First-principles data

| compound | symmetry | functional | V/N [Å^3/atom] |
|---|---|---|---|
| Ga4TeSeS2 | P3m1 | PBE+D3(BJ) | 24.3 |